GGA-PBEsol predicts that CoTi2S4 (100) in C2/m (16.4 Å thick film) has a surface energy of 2.7 J/m2.
HSE gives a neutral B interstitial in TaWSi4 in C2/m (36-atom cell) a density of electronic states g(E) within roughly 0.4 eV on either side of the Fermi level of 0.166 states/eV per atom.
optB88-vdW predicts that IrRh3 (111) in Pm-3m (6.6 Å thick film) has a density of electronic states g(E) within roughly 0.2 eV on either side of the Fermi level of 1.636 states/eV per atom.
HISS gives Zr2N2Se (10-11) in P63/mmc (9.2 Å thick film) (remark: doubtful: it includes the strain energy of another functional's geometry) a surface energy of 1.8 J/m2.
r²SCAN predicts that Au substituting for Te in TeO3 in R-3c (12.5% Au) has a lattice constant a of 4.931 Å, a unit-cell parameter c of 13.11 Å, a ⟨d_NN⟩ (dopant site, 6-fold coordination) of 1.984 Å and a relative change in volume per atom of -0.326 %.
TM gives Fe5Ge3 in Im-3m a density of electronic states g(E) within roughly 0.4 eV on either side of the Fermi level of 0.609 states/eV per atom, a spin polarization ratio near the Fermi energy of 52.37 % and a maximum local spin moment of 2.578 μB. In experiments on Fe5Ge3 (B8_2, P63/mmc), the ordered moment is 2.4 μB (for Fe, 0 K, 2c site).
SevenNet-0 (machine-learned potential) predicts that MgPt5Pd2 (100) in I4/mmm (7.8 Å thick film) has a surface energy of 1.6 J/m2.
PBEsol+D3 gives a neutral Mg-on-Cu antisite in MgCu2SnSe4 in I-42m (32-atom cell, from the pure elements) (remark: doubtful: it includes the strain energy of another functional's geometry) a formation energy E_f of -1.7 eV.